Computed values

LAK on r2SCAN geometries gives heavily doped InP (F-43m) with 3.12% substitution of In by Be ([Be] = 6.1×10²⁰ cm⁻³) (ordered neutral dopants, r2SCAN+rVV10 lattice parameters of the pristine host, spin-orbit coupling neglected) (remark: not checked against measurements) an EV − EF (undoped host with the same number of holes in jellium) of 0.165 eV.
r2SCAN on r2SCAN+rVV10 geometries predicts that 2H-MoS2 (P63/mmc) with V on 2% of the Mo sites (3.7×10²⁰ cm⁻³) (bulk layered crystal, periodic array of neutral dopants, at the undoped r2SCAN+rVV10 lattice, no spin-orbit coupling) (remark: not checked against measurements) has an EV − EF (undoped host with the same number of holes in jellium) of 0.240 eV.
DFT-r2SCAN gives heavily doped SiGe (F-43m) with 3.7% substitution of Si by In ([In] = 8.7×10²⁰ cm⁻³) (ordered alloy, periodic dopants in charge state q = 0, undoped lattice parameters from r2SCAN, w/o SOC) (remark: not checked against measurements; the Fermi level is uncertain) an εv − εF of 0.323 eV and an EC − EF of 0.909 eV.
TASK on r2SCAN geometries gives Fd-3m Si with [In_Si] = 1.5×10²¹ cm⁻³ (3.12% of lattice sites) (neutral dopants on a regular lattice, r2SCAN cell of the dopant-free crystal, SOC off) (remark: not checked against measurements) an EV − EF (undoped host with the same number of holes in jellium) of 0.444 eV.
TASK on r2SCAN geometries gives InP (F-43m) with Si on 3.12% of the P sites (6.1×10²⁰ cm⁻³) (periodic array of neutral dopants, at the undoped r2SCAN+rVV10 lattice, no spin-orbit coupling) (remark: not checked against measurements) an εv − εF of 0.160 eV and an EC − EF of 1.901 eV.
DFT-r2SCAN gives diamond (Fd-3m) with B on 1.56% of the C sites (2.8×10²¹ cm⁻³) (periodic array of neutral dopants, at the undoped r2SCAN lattice, no spin-orbit coupling) (remark: not checked against measurements) a distance of the Fermi level below the top of the valence band when as many holes are added to the undoped host's rigid bands of 0.534 eV and a density of states at EF with the host bands unperturbed and EF shifted to give the same hole concentration of 8.1e+21 per eV per cm³.
LAK on r2SCAN geometries gives silicon (space group Fd-3m) substitutionally doped with gallium to 3.9×10²⁰ atoms/cm³ (0.781 atomic percent) (neutral dopants on a regular lattice, r2SCAN cell of the dopant-free crystal, SOC off) (remark: not checked against measurements) an EV − EF (undoped host with the same number of holes in jellium) of 0.163 eV.
TASK on r2SCAN geometries gives GaN (P63mc) with Mg on 2.78% of the Ga sites (1.2×10²¹ cm⁻³) (periodic array of neutral dopants, at the undoped r2SCAN lattice, no spin-orbit coupling) (remark: not checked against measurements) an EV − EF (undoped host with the same number of holes in jellium) of 0.163 eV.
DFT-r2SCAN gives GaN (P63mc) with Be on 6.25% of the Ga sites (2.7×10²¹ cm⁻³) (periodic array of neutral dopants, at the undoped r2SCAN lattice, no spin-orbit coupling) (remark: not checked against measurements) a distance of the Fermi level below the top of the valence band when as many holes are added to the undoped host's rigid bands of 0.269 eV and a density of states at EF with the host bands unperturbed and EF shifted to give the same hole concentration of 1.6e+22 per eV per cm³.
DFT-r2SCAN gives 3C-SiC (F-43m) with Ga on 1.56% of the Si sites (7.6×10²⁰ cm⁻³) (periodic array of neutral dopants, at the undoped r2SCAN lattice, no spin-orbit coupling) (remark: not checked against measurements) a distance of the Fermi level below the top of the valence band when as many holes are added to the undoped host's rigid bands of 0.096 eV and a density of states at EF with the host bands unperturbed and EF shifted to give the same hole concentration of 1.1e+22 per eV per cm³.
r2SCAN on r2SCAN+rVV10 geometries gives tantalum-doped 2H-MoTe₂ (P63/mmc) at a doping level of 4.1×10²⁰ atoms/cm³ (3.12% Mo-site substitution) (layered bulk, periodic dopants (q = 0), undoped r2SCAN+rVV10 cell, w/o SOC) (remark: not checked against measurements; the sampled k-points may miss some valleys) an εv − εF of 0.089 eV and an EC − EF of 0.951 eV.
DFT-r2SCAN gives Si (Fd-3m) with B on 3.12% of the Si sites (1.5×10²¹ cm⁻³) (periodic array of neutral dopants, at the undoped r2SCAN lattice, no spin-orbit coupling) (remark: not checked against measurements) an EV − EF (undoped host with the same number of holes in jellium) of 0.394 eV.
LAK on r2SCAN geometries gives crystalline SiGe (F-43m) containing 6.25 In_Si impurities per hundred Si sites (1.5×10²¹ cm⁻³) (ordered alloy, periodic dopants in charge state q = 0, undoped lattice parameters from r2SCAN, w/o SOC) (remark: not checked against measurements) an εv − εF of 0.381 eV and an EC − EF of 1.294 eV.
DFT-r2SCAN predicts that heavily doped InAs (F-43m) with 1.56% substitution of As by C ([C] = 2.8×10²⁰ cm⁻³) (ordered neutral dopants, r2SCAN+rVV10 lattice parameters of the pristine host, spin-orbit coupling neglected) (remark: not checked against measurements) has an EV − EF (undoped host with the same number of holes in jellium) of 0.115 eV.
LAK on r2SCAN geometries predicts that germanium (space group Fd-3m) substitutionally doped with boron to 2.0×10²⁰ atoms/cm³ (0.463 atomic percent) (periodic charge-neutral doping, pristine r2SCAN lattice constants, SOC not included, using the L-valley conduction band edge) (remark: not checked against measurements) has an εv − εF of 0.149 eV and an EC − EF of 0.892 eV.
TASK on r2SCAN geometries predicts that Al-doped 3C-SiC (F-43m) with 6.25% of the Si sites substituted (3.0×10²¹ cm⁻³) (neutral dopants on a regular lattice, r2SCAN cell of the dopant-free crystal, SOC off) (remark: not checked against measurements) has a distance of the Fermi level below the top of the valence band when as many holes are added to the undoped host's rigid bands of 0.274 eV and a density of states at EF with the host bands unperturbed and EF shifted to give the same hole concentration of 1.5e+22 per eV per cm³.
TASK on r2SCAN geometries gives heavily doped SiGe (F-43m) with 3.12% substitution of Si by In ([In] = 7.3×10²⁰ cm⁻³) (ordered alloy, periodic dopants in charge state q = 0, undoped lattice parameters from r2SCAN, w/o SOC) (remark: not checked against measurements) an εv − εF of 0.300 eV and an EC − EF of 1.282 eV.
TASK on r2SCAN geometries predicts that Si₃Ge:Al (P-4m2, [Al] = 7.5×10²⁰ cm⁻³, 6.25% of Ge sites) (ordered alloy, periodic dopants in charge state q = 0, undoped lattice parameters from r2SCAN, w/o SOC) (remark: not checked against measurements) has an εv − εF of 0.301 eV and an EC − EF of 1.032 eV.
LAK on r2SCAN geometries predicts that Si3Ge (P-4m2) with In on 0.694% of the Si sites (2.5×10²⁰ cm⁻³) (ordered alloy, periodic array of neutral dopants, site beside 2 Si and 2 Ge, at the undoped r2SCAN lattice, site symmetry mm2, no spin-orbit coupling) (remark: not checked against measurements; another form is close in energy, and other methods may prefer it) has an EV − EF (undoped host with the same number of holes in jellium) of 0.143 eV.
DFT-r2SCAN predicts that Al-doped 3C-SiC (F-43m) with 3.12% of the Si sites substituted (1.5×10²¹ cm⁻³) (neutral dopants on a regular lattice, r2SCAN cell of the dopant-free crystal, SOC off) (remark: not checked against measurements) has a distance of the Fermi level below the top of the valence band when as many holes are added to the undoped host's rigid bands of 0.159 eV and a density of states at EF with the host bands unperturbed and EF shifted to give the same hole concentration of 1.3e+22 per eV per cm³.
DFT-r2SCAN predicts that 4H-SiC (P63mc) with B on 1.56% of the Si sites (7.6×10²⁰ cm⁻³) (periodic array of neutral dopants, site beside 4 C (hexagonal), at the undoped r2SCAN lattice, site symmetry 3m, no spin-orbit coupling) (remark: not checked against measurements; another form is close in energy, and other methods may prefer it) has an εv − εF of 0.128 eV and an EC − EF of 2.698 eV.
DFT-r2SCAN predicts that Al-doped 3C-SiC (F-43m) with 3.7% of the Si sites substituted (1.8×10²¹ cm⁻³) (neutral dopants on a regular lattice, r2SCAN cell of the dopant-free crystal, SOC off) (remark: not checked against measurements) has an EV − EF (undoped host with the same number of holes in jellium) of 0.179 eV.
LAK on r2SCAN geometries gives 4H-SiC (P63mc) with Ga on 2.78% of the Si sites (1.3×10²¹ cm⁻³) (periodic array of neutral dopants, site beside 4 C (hexagonal), at the undoped r2SCAN lattice, site symmetry 3m, no spin-orbit coupling) (remark: not checked against measurements; another form is close in energy, and other methods may prefer it) a distance of the Fermi level below the top of the valence band when as many holes are added to the undoped host's rigid bands of 0.200 eV and a density of states at EF with the host bands unperturbed and EF shifted to give the same hole concentration of 1e+22 per eV per cm³.
r2SCAN on r2SCAN+rVV10 geometries predicts that arsenic-doped 2H-MoSe₂ (P63/mmc) at a doping level of 3.2×10²⁰ atoms/cm³ (1% Se-site substitution) (layered bulk, periodic dopants (q = 0), undoped r2SCAN+rVV10 cell, w/o SOC) (remark: not checked against measurements) has an EV − EF (undoped host with the same number of holes in jellium) of 0.179 eV.
LAK on r2SCAN+rVV10 geometries gives tantalum-doped 2H-WSe₂ (P63/mmc) at a doping level of 5.0×10²⁰ atoms/cm³ (3.12% W-site substitution) (layered bulk, periodic dopants (q = 0), undoped r2SCAN+rVV10 cell, w/o SOC) (remark: not checked against measurements; the sampled k-points may miss some valleys) an εv − εF of 0.232 eV and an EC − EF of 1.397 eV.
HSE06 on r2SCAN geometries gives Fd-3m Ge with [Al_Ge] = 1.4×10²¹ cm⁻³ (3.12% of lattice sites) (periodic charge-neutral doping, pristine r2SCAN lattice constants, SOC not included, using the L-valley conduction band edge) (remark: not checked against measurements) a distance of the Fermi level below the top of the valence band when as many holes are added to the undoped host's rigid bands of 0.489 eV and a density of states at EF with the host bands unperturbed and EF shifted to give the same hole concentration of 4.7e+21 per eV per cm³.
TASK on r2SCAN geometries gives InAs (F-43m) with Si on 6.25% of the As sites (1.1×10²¹ cm⁻³) (periodic array of neutral dopants, at the undoped r2SCAN+rVV10 lattice, no spin-orbit coupling) (remark: not checked against measurements) an EV − EF (undoped host with the same number of holes in jellium) of 0.290 eV.
DFT-r2SCAN gives B-doped 3C-SiC (F-43m) with 6.25% of the Si sites substituted (3.0×10²¹ cm⁻³) (neutral dopants on a regular lattice, r2SCAN cell of the dopant-free crystal, SOC off) (remark: not checked against measurements) an εv − εF of 0.258 eV and an EC − EF of 1.977 eV.
DFT-r2SCAN gives Si₃Ge:In (P-4m2, [In] = 7.5×10²⁰ cm⁻³, 6.25% of Ge sites) (ordered alloy, periodic dopants in charge state q = 0, undoped lattice parameters from r2SCAN, w/o SOC) (remark: not checked against measurements) an εv − εF of 0.259 eV and an EC − EF of 0.717 eV.
DFT-r2SCAN gives heavily doped InAs (F-43m) with 3.7% substitution of In by Be ([Be] = 6.6×10²⁰ cm⁻³) (ordered neutral dopants, r2SCAN+rVV10 lattice parameters of the pristine host, spin-orbit coupling neglected) (remark: not checked against measurements) an EV − EF (undoped host with the same number of holes in jellium) of 0.203 eV.
DFT-r2SCAN predicts that germanium (space group Fd-3m) substitutionally doped with gallium to 2.0×10²⁰ atoms/cm³ (0.463 atomic percent) (periodic charge-neutral doping, pristine r2SCAN lattice constants, SOC not included, using the L-valley conduction band edge) (remark: not checked against measurements) has an εv − εF of 0.152 eV and an EC − EF of 0.589 eV.
DFT-r2SCAN predicts that InP (F-43m) with Mg on 6.25% of the In sites (1.2×10²¹ cm⁻³) (periodic array of neutral dopants, at the undoped r2SCAN+rVV10 lattice, no spin-orbit coupling) (remark: not checked against measurements) has an εv − εF of 0.252 eV and an EC − EF of 1.444 eV.